Calculated properties

## amorphous In-Ga-Zn oxide (In:Ga:Zn = 1:2:1), O atom (neighbours Ga at 1.82 Å (which has 4 O), Zn at 1.97 Å (4 O), In at 2.05 Å (5 O)), defect-free, quenched sample 6, 1 eV broadening, energy scale calibrated to ZnO's measured peak
LAK with a full core hole on r²SCAN geometries results
remark: not checked against measurements; a learned potential made the glass
peak cross-section of the O K-edge absorption (1st of 2 peaks): 1.10 Mb
peak cross-section of the O K-edge absorption (2nd of 2 peaks): 0.65 Mb

## reaction Ni(iPr-amd)2(g) + Al(CH3)3(g) + 1/2 H2(g) → NiAl(s) + 2 CH3CH(CH3)NC(CH3)NC(CH3)CH3(g) + 3 CH4(g), iPr-amd: N,N'-diisopropylacetamidinate
ωB97M(2) with measured sublimation enthalpies and rev-vdW-DF2's formation energy of the solid results
remark: the same calculation in ωB97M-V missed its lab check
reaction enthalpy at 298 K: -2.14 eV

## gaseous SeH(NHMe), name: hydrido(methylamido)selenium
binary-encounter-Bethe (BEB) theory on G0W0 levels//ωB97X-D3(BJ) results
remark: this method missed its lab check
peak total electron-impact ionization cross section: 10.4 Å²

## α-cristobalite SiO2(101) with 4.9 single silanols per nm², band of the Si-O stretch of OH bonded to Si (mixed with the motion of the slab's own bonds; 4 modes per cell) at the reacting site after the step O-H* + SiMe3Cl → O-SiMe2Cl* + CH4, 1.6 nm² cell
GGA-PBEsol results
remark: not checked against measurements; the product may have lower forms; rough, from few k-points
infrared intensity (per cell, summed over both in-plane directions): 210 km/mol

## In-Ga-Zn oxide (amorphous, 2:1:3 metal atomic ratio), Zn atom (bonded to 4 O; 3.12 Å from the defect) at an O vacancy holding one H (charge -1; as H on metal; the missing O was bonded to 3 In and 1 Zn; nearest metals In at 2.0 Å, In at 2.1 Å, Zn at 2.4 Å, Zn at 3.2 Å and Zn at 3.2 Å)
r²SCAN results
remark: not checked against measurements; a learned potential made the glass; it may ionize in a larger cell; metals trap two of the electrons, and in HSE06 such forms are almost never as stable as charge +1; includes a lasting rearrangement of the glass; without the cell's charged background, about 0.2 eV higher per unit of positive charge; with the core hole its sign may differ
initial-state Zn 1s binding-energy shift (relative to its element's mean in the defect-free film): -0.28 eV
initial-state Zn 1s binding-energy shift (relative to the same atom without the defect): -0.08 eV

## Hf0.5Zr0.5O2 (polar orthorhombic Pca2₁) doped with Er on 6.25% of the cation sublattice and charge-balanced by vacancies on 1.56% of O sites, biaxially strained (0%) (111) film, single Hf15Zr15Er2O63 SQS, coherent polarization reversal, O-crossing path through Pbcm (cation planes traversed)
r²SCAN results
remark: not checked against measurements
switching barrier: 160.2 meV per formula unit
energy of the reversed state relative to the start, with the dopants left in place: 3.5 meV per formula unit
spontaneous polarization (half the charge switched along c): 67.6 μC/cm²

## β-Si3N4(0001) with 6.0 NH2 and 6.0 NH per nm², etch step (*N)SiF3 + HCl(g) + NH3(g) → *NH + NH3(g) + SiClF3(g) (HCl breaking the last Si-N back bond, with NH3 as the proton's relay; once the site has reacted with 2 HF), 1.50 nm² cell
HSE06-D3(BJ)//r²SCAN+rVV10 with a CCSD(T) cluster correction results
remark: not checked against measurements
reaction energy (from the separated reactants to the separated products): -0.10 eV
reaction energy (from the separated reactants to the adsorbed products, before desorption): -1.31 eV
desorption energy of both gaseous products: 1.21 eV

## pristine (10-10) face of GaN, ordered monolayer of the phosphonic acid C11H23O3P (R-PO(OH)2 → RPO3H* + H*, R = undec-10-enyl, H* on a surface anion), 4.06 molecules/nm², 2 per cell
rev-vdW-DF2 results
remark: this kind of calculation missed its lab check; such tilts were far too large; protons moved, so the layer isn't quite the equation's product
mean tilt of the tails from the surface normal: 43 degrees